Cu2ScSi2 (I4/mmm, #139), (1 0 3) surface plane
functional: RPBE
remark: on (103), next to Cu, Sc and Si
DFT-RPBE energy of side-by-side N2 dissociation products: -0.15 eV

Zr30Hf6C36N (Pm, #6), NM calculation
functional: DFT-r2SCAN
calculated electronic band gap: 0.00 eV